Computed values

We ran scalar-relativistic MP2 on the argon–tungsten neutral-atom pair in isolation (lowest-energy state found, zero impact parameter, as a function of c.m. collision energy) (remark: not checked against measurements; lacks spin-orbit coupling, which matters here) and found that its classical turning point at 1 eV is 2.317 Å, its classical turning point at 3 eV is 1.979 Å, its classical turning point at 10 eV is 1.649 Å, its classical turning point at 30 eV is 1.377 Å and its classical turning point at 100 eV is 1.078 Å. When the reaction Ti(CH3)Br3* + H* → TiBr3* + CH4* on Al-terminated Al3Ti(110) is calculated with optB88-vdW//rev-vdW-DF2 (remark: the same calculation in rev-vdW-DF2 missed its lab check), the energy barrier measured from the isolated adsorbed reactants is 0.94 eV. We ran DFT-r2SCAN on the point defect V_Hf in m-HfO2 (total magnetic moment 1 μB for q = -3 and 0 μB for q = -4) (remark: one charge is never the lowest (negative U); from an extrapolated curve; such values missed their lab check) and found that its Franck–Condon relaxation energy in charge state -3 after a vertical transition from charge state -4 is 0.85 eV and its Huang–Rhys factor in charge state -3, starting from the geometry of charge state -4 is 25. When the point defect Ge_B in zinc-blende BP (F-43m) (q = +1) is calculated with PBEsol (partly with r2SCAN force constants) + T-matrix (remark: not checked against measurements; from a small supercell, whose images affect the defect strongly), the resonant frequency of phonon–defect scattering is 4.7 THz. We ran scalar-relativistic MP2 on the silicon–titanium neutral-atom pair in isolation (ΔE = E_pair − ΣE_atom, lowest electronic state identified) (remark: not checked against measurements; less sure, as one determinant describes the pair poorly) and found that its E_int at R = 0.9 Å is 113.0 eV. When CH2NHC(ads) on Ru(10-11) is calculated with r2SCAN+rVV10//rev-vdW-DF2 (remark: the same calculation in rev-vdW-DF2 missed its lab check), the E_f [CH4(g)/NH3(g)/H2(g) reference] is 1.79 eV. We ran DFT-r2SCAN on an O atom (bonded to 1 In, 1 Ga and 1 Zn at 1.90 to 2.11 Å) in a-InGaZnO4 (quenched structure 4, no defects) (remark: such values missed their lab check; a learned potential made the glass) and found that its C_Q (e²qQ/h) of ¹⁷O is 4.89 MHz and its electric-field-gradient (EFG) asymmetry η is 0.44. We ran DFT-r2SCAN on Ag2BiO3 (Pnna) (r2SCAN structure, axes a < b < c) (remark: its Fermi surface is small, so slight doping could change this greatly) and found that its G/A (ballistic) across (111) is 0.0439 ×10¹⁵ S/m².